Simulation summary

We ran r²SCAN on r²SCAN+rVV10 geometries on a surface Co atom (bonded to 9 Co, and to S of the adsorbate; 0.1 Å above the adsorbate-free surface's top heavy atom) beside intact adsorbed thiophene on pristine Co(0001) (adsorption density 1.19 nm⁻²) (remark: at best metastable, as a reacted form is lower) and found that its Q_Bader of Co (ground state) is 0.05 e, its QTAIM charge of Co in the presence of the core hole, including the hole's charge is -0.04 e, its Co local magnetic moment (spin part, ground state) is 1.60 Bohr magnetons and its local spin moment of Co in the presence of the core hole is 0.40 Bohr magnetons.